cubic zinc selenide, external pressure of 2 GPa
functional: PBEsol
computed bandgap energy: 1.4 eV
experiment: ZnSe (cubic, F-43m) at ambient pressure: band gap = 2.67 eV (300 K)